Simulation summary

| Formula | Method | Remark | Energy barrier measured from the isolated adsorbed reactants [eV] |
|---|---|---|---|
| surface step Ru(C<sub>2</sub>H<sub>5</sub>)* + O* → Ru(C<sub>2</sub>H<sub>4</sub>)* + OH* on the (10-11) face of ruthenium | optB88-vdW//rev-vdW-DF2 | the same calculation in rev-vdW-DF2 missed its lab check | 1.05 |